rhombohedral CsLi2BiBr6 (R-3, no. 148), substitutional nickel on the lithium site, 1 out of 6 by DFT (PBEsol) => energy of substitution 3.9 eV
trigonal ZrRuAl (P31m, no. 157), substitutional zinc on the aluminum site, 1 out of 9 by DFT (PBEsol) => energy of substitution 0.8 eV
orthorhombic Ca2Ir3RhP4 (C222, no. 21), substitutional sulfur on the phosphorus site (site 1 of 3), 1 out of 12 by DFT-LDA (remark: doubtful: it includes the strain energy of another functional's geometry) => energy of substitution 0.4 eV
A15 Ti3Ir (Pm-3n), Li substituting for Ti, 1 in 24 by HSE06 hybrid DFT (remark: doubtful: the cell isn't fully relaxed) => energy of substitution 1.5 eV
cubic Ca3AlO (Pm-3m, no. 221), substitutional tantalum on the calcium site, 1 out of 24 by DFT (PBEsol) (remark: doubtful) => energy of substitution 2.3 eV
La2BiO2 (I4/mmm), Ta substituting for Bi, 1 in 5 by DFT-LDA (remark: doubtful: it includes the strain energy of another functional's geometry) => energy of substitution 5.7 eV
orthorhombic NbRhAs2 (Pnma, no. 62), substitutional gold on the rhodium site, 1 out of 8 by WC (remark: doubtful: it includes the strain energy of another functional's geometry) => energy of substitution 1.2 eV
orthorhombic LaCN2F (Cmcm, no. 63), substitutional phosphorus on the nitrogen site, 1 out of 20 by r2SCAN meta-GGA (remark: doubtful: the cell isn't fully relaxed) => energy of substitution 3.1 eV